DFT results

amorphous GeSe, reaction Ge-Se + CH3OH → Ge-OCH3 + H-Se of one molecule with one Ge-Se bond, at one 2.58 Å bond picked as typical, with the attacked Ge bonded to 2 Se and 1 Ge, and the leaving Se to 3 Ge at angles of 92° and 93° to the bond, in the product | r²SCAN+rVV10 (remark: a learned potential made the glass; other bonds change too) | separation between the Ge under attack and the departing Se 3.44 Å | distance between the attacked Ge and the O of the molecule 1.83 Å | O(molecule)–H(transferred) distance 2.07 Å | distance d(Se–H) between the leaving and transferred atoms 1.49 Å
amorphous GeSe2, reaction Ge-Se + NH3 → Ge-NH2 + H-Se of one molecule with one Ge-Se bond, at one 2.4 Å bond picked for a low product, with the attacked Ge bonded to 4 Se, and the leaving Se to 1 Se and 1 Ge at an angle of 108° to the bond, in the product | r²SCAN+rVV10 (remark: a learned potential made the glass) | separation between the Ge under attack and the departing Se 5.29 Å | distance between the attacked Ge and the N of the molecule 1.82 Å | N(molecule)–H(transferred) distance 2.53 Å | distance d(Se–H) between the leaving and transferred atoms 1.48 Å